First-principles data

Crystal & Space group & Case & Functional & Remark & Result \\
\hline
the gas-phase reaction Mo(CH2CHCHCH2)3 → Mo(CH2CHCHCH2)2 + CH2CHCHCH2 & - & - & PBE0-D3(BJ) & not checked against measurements; a ground state's spin is unsure & reaction enthalpy Δ$_{r}$H at T = 298 K 157.4 kJ/mol; entropy change on reaction at a temperature of 298 K and a pressure of 1 bar 226 J/(mol K) \\
gas-phase reaction AlH3(NEtMe2) + NH3 → AlH2(NH2)(NEtMe2) + H2 & - & - & r2SCAN-D4//PBE0-D3(BJ) & not checked against measurements; the barrier from the reactants' complex may be much higher & one-step barrier height in enthalpy at 298 K with respect to the free reactants 56.0 kJ/mol \\
a-Si$_{3}$N$_{4}$ with an areal density of 4.3 per nm² for NH$_{2}$ and 4.3 per nm² for NH & - & reaction [C2H3O2]* + HfCl4 → Cl* + [C2H3O2]HfCl3 at a full inhibitor layer of acetic acid (bound by AcOH + NH2* → C2H3O2* + NH3; 4.3 per nm²), less one molecule per cell,, 1.16 nm² periodic slab, gas held at 10 Pa & transition-state theory on r2SCAN+rVV10 & not checked against measurements; its edge-sharing tetrahedra may be unusually reactive; one patch of a glass that a learned potential made; the slab has a lower form; with estimated vibrations & log10 of the forward prefactor in s⁻¹ at 250 °C, with the adsorbed state as the initial state 13.1; log10 of the rate constant from the adsorbed state in s⁻¹ at 250 °C -10.2 \\
isolated neutral K–Ge atom pair & - & lowest-energy state found, with respect to the isolated atoms & scalar-relativistic r2SCAN & not checked against measurements & interaction energy at a separation of 0.5 Å 1155.4 eV; interaction energy at a separation of 0.6 Å 625.2 eV; interaction energy at a separation of 0.7 Å 369.7 eV; interaction energy at a separation of 0.8 Å 235.3 eV; interaction energy at a separation of 0.9 Å 156.1 eV; interaction energy at a separation of 1 Å 104.6 eV \\
amorphous InGaZnO$_{4}$ & - & Ga atom (bonded to 4 O at 1.83 to 1.93 Å), quenched, defect-free, sample ID 7 & r2SCAN with semicore states & such values missed their lab check; a learned potential made the glass; the sign means little, as η is near 1 & NQCC C_Q for Ga-71 23.2 MHz \\
tungsten & Im-3m & substitutional S dopant & DFT (r2SCAN) & not checked against measurements & formation energy relative to the most stable S site 0.00 eV \\
adsorbed BCl on Mo(110) with preadsorbed B at 23.2 atoms/nm² & - & 1.12 nm² surface supercell & rev-vdW-DF2 & - & d$_{min}$(B_ads-B_surf) 1.90 angstrom; shortest B-Mo distance (adsorbate B, surface Mo) 2.74 angstrom; adsorbate B–Cl bond length 1.80 angstrom \\
4H-silicon carbide & P6$_{3}$mc & migration of the Ge$_\text{Si}$–V$_\text{Si}$ pair, path: the lowest for long-range travel, charge 0 & DFT-PBEsol & a rival form or path lies close; the pair may not be bound; the supercell may bias an open shell's anisotropy; not checked against measurements & dE_m/dε for in-plane biaxial strain, (001) plane (ε > 0 in tension) -211 meV/%; smallest signed change in migration barrier per unit tensile strain over all orientations, uniaxial stress along [100] -136 meV/%; highest change in migration barrier per unit tensile strain over all orientations, uniaxial stress along [100] 4 meV/% \\
amorphous SiOCN with 11% H (modelled as Si40O40N18C10H14) & - & reaction Si-O + H2O → Si-OH + H-O of one molecule with one Si-O bond, at one 1.62 Å bond picked as typical, with the attacked Si bonded to 3 O and 1 N, and the leaving O to 2 Si at an angle of 120° to the bond & PBE0-D3(BJ) on r2SCAN+rVV10 geometries & not checked against measurements; the glass is a bond-switching model & pre-reaction complex (PRC) formation energy from the free gas molecule and the empty glass host -0.60 eV \\
La$_{2}$Zn$_{17}$ & R-3m & - & DFT (r2SCAN) & - & unit-cell parameter a referred to hexagonal axes 9.020 angstrom; c$_{hex}$ 13.169 angstrom \\
gaseous TeOF3 & - & name: trifluorooxotellurium & ωB97M-V//ωB97X-D3(BJ) & - & change in anion energy upon geometry optimization from the neutral structure -1.02 eV \\
aniline inhibitor adsorbed on uncovered Pt(111) & - & adsorbed as the whole molecule, 0.94 per square nanometre & rev-vdW-DF2 & the same calculation in r2SCAN+rVV10 missed its lab check & E$_{ads}$ (negative for stable adsorption) -2.25 eV \\
interstitially incorporated Ru in amorphous Hf$_{2}$Si$_{2}$O$_{5}$N$_{2}$ & - & q = +3, ensemble mean over amorphous models, lowest-energy site in each & DFT (r2SCAN) & a learned potential made the glass & atoms-in-molecules (AIM) charge on Ru 1.36 e; total magnetic moment 3 Bohr magnetons \\
zinc-blende gallium(III) phosphide & - & P-site vacancy, ground-state configuration in each charge state & hybrid DFT (HSE06) & not checked against measurements & relaxation volume in charge state +3 with the Fermi level at the valence band maximum 22.2 Å^3; relaxation volume (charge state +3, electron reservoir at the CBM) 12.6 Å^3; slope of defect formation energy vs. (001) biaxial tensile strain, charge state +3, Fermi level at VBM -139 meV/%; rate of change of formation energy with axial tensile strain, stress applied along [110] only, charge +3, electron chemical potential at the valence band maximum -68 meV/% \\
isolated Co adatom on single-layer MoSe$_{2}$ & - & prior to any reaction with the substrate & rev-vdW-DF2 & the same calculation in r2SCAN+rVV10 missed its lab check & binding energy relative to the free atom (positive = bound) 2.33 eV \\
α-quartz silicon dioxide & P3$_{2}$21 & As on the O site, N↑ − N↓ equivalent to 0 μB at q = +1 and 1 μB at q = 0 & DD-r2SCAN & the spin is unsure; a lower electronic state was found; a lower state was found; such values missed their lab check & Franck–Condon shift d$_{FC}$ in charge state +1, from the geometry of charge state 0 0.99 eV; Huang–Rhys factor S for relaxation in charge state +1 from the geometry of charge state 0 28; accepting-mode phonon energy ħΩ for charge state +1, along the +1/0 configuration coordinate 27 meV; Franck–Condon shift d$_{FC}$ in charge state 0, from the geometry of charge state +1 1.06 eV; Huang–Rhys factor S for relaxation in charge state 0 from the geometry of charge state +1 29; accepting-mode phonon energy ħΩ for charge state 0, along the +1/0 configuration coordinate 28 meV \\